DFT results

| formula | case | method | remark | mean size of the quadrupole coupling C_Q of ¹¹⁵In (mean over 7 quenched samples) [MHz] | mean size of the quadrupole coupling C_Q of ¹¹⁵In (lowest of 7 quenched samples) [MHz] | mean size of the quadrupole coupling C_Q of ¹¹⁵In (highest of 7 quenched samples) [MHz] | scatter (1σ) of the mean size of the quadrupole coupling C_Q of ¹¹⁵In (over 7 quenched samples) [MHz] |
|---|---|---|---|---|---|---|---|
| amorphous In-Zn oxide (In:Zn = 1:1) | defect-free | HSE06 on r2SCAN geometries | such values missed their lab check, which had only other elements; a learned potential made the glass | 210 | 188 | 218 | 10 |